* pristine Ru(0001), reaction Hf(NMe2)4 → C8H23HfN4* + H* (by C-H scission; Hf(NMe2)4 = tetrakis(dimethylamido)hafnium) at a full inhibitor layer of 1-hexyne (bound by BuCCH → C6H9* + ½ H2; 6.3 per nm²), 1.57 nm² supercell, gas pressure 10 Pa: transition-state theory on optB88-vdW//r2SCAN+rVV10 (remark: not checked against measurements; a surface atom is drawn up, over an unknown barrier; from a constrained structure, not a true saddle; the final products' energy is unknown; with estimated vibrations) log₁₀ of the net reaction rate per surface site (s⁻¹) at 150 °C, side reactions ignored -71.1, log₁₀ of the net reaction rate per surface site (s⁻¹) at 250 °C, side reactions ignored -58.8, log₁₀ of the net reaction rate per surface site (s⁻¹) at 350 °C, side reactions ignored -50.4
* a-SiO2 slab with 4.1 surface OH per nm², reaction [C2H2N3]* + HfCp(NMe2)3 → NMe2* + [C2H2N3]Hf(C5H5)(NMe2)2 (HfCp(NMe2)3 = (cyclopentadienyl)tris(dimethylamido)hafnium) at a full inhibitor layer of 1,2,4-triazole (bound by triazole + OH* → C2H2N3* + H2O; 3.4 per nm²), 1.45 nm² supercell, gas pressure 10 Pa: transition-state theory on r2SCAN+rVV10 (remark: not checked against measurements; a higher saddle may lie on the way; an unconfirmed saddle; one patch of a glass that a learned potential made; the by-product is still bonded; the separated products may be too high; the slab has a lower form; with estimated vibrations) log₁₀ of the net reaction rate per surface site (s⁻¹) at 150 °C, side reactions ignored 1.3, log₁₀ of the net reaction rate per surface site (s⁻¹) at 250 °C, side reactions ignored 0.3, log₁₀ of the net reaction rate per surface site (s⁻¹) at 350 °C, side reactions ignored -0.4
* amorphous Si3N4 with 4.3 NH2 and 4.3 NH per nm², reaction N-H* + MoO2Cl2 → N-MoO2Cl* + HCl at a full inhibitor layer of pivalic acid (bound by tBuCOOH + NH2* → C5H9O2* + NH3; 3.4 per nm²), 1.16 nm² cell, gas at 10 Pa: transition-state theory on HSE06-D3(BJ)//r2SCAN+rVV10 (remark: not checked against measurements; from a constrained structure, not a true saddle; its edge-sharing tetrahedra may be unusually reactive; one patch of a glass that a learned potential made; the final products' energy is unknown; the slab has a lower form; with estimated vibrations) log₁₀ of the net reaction rate per surface site (s⁻¹) at 250 °C, side reactions ignored -30.0, log₁₀ of the net reaction rate per surface site (s⁻¹) at 400 °C, side reactions ignored -23.3, log₁₀ of the net reaction rate per surface site (s⁻¹) at 550 °C, side reactions ignored -19.1
* a-Al2O3 slab with 7.2 surface OH per nm², reaction WF6 → WF5* + F* at a full inhibitor layer of aniline (bound by aniline + OH* → C6H6N* + H2O; 4.5 per nm²), less one molecule per cell,, 1.11 nm² supercell, gas pressure 10 Pa: transition-state theory on HSE06-D3(BJ)//r2SCAN+rVV10 (remark: not checked against measurements; an unconfirmed saddle; its electronic state is in doubt; one patch of a glass that a learned potential made; the product can fall back, so it assumes a further step that takes 1 s; the slab has a lower form; with estimated vibrations) log₁₀ of the net reaction rate per surface site (s⁻¹) at 250 °C, side reactions ignored -12.7, log₁₀ of the net reaction rate per surface site (s⁻¹) at 400 °C, side reactions ignored -11.6, log₁₀ of the net reaction rate per surface site (s⁻¹) at 550 °C, side reactions ignored -11.9